Computed values

Formula  Space group  System  Functional  Remark  Marcus-theory energy barrier to hole capture, initial charge -2 [eV]
4H-carborundum  No. 186  H-B pair (H_i–B_C), quasi-cubic C site, spin moment 1 μB in charge state -1 and 0 μB in charge state -2  HSE06  one charge is never the lowest (negative U); the pair isn't bound at some charges; other motions may carry the capture; the carrier moves to other atoms on the way, and a lower barrier may exist; one vibration describes it poorly; from an extrapolated curve; such barriers missed their lab check, and real ones can be far lower  0.17